FeNi5Al2 (space group I4/mmm, #139) was studied in EAM (force field), where its compression modulus equals 95 GPa.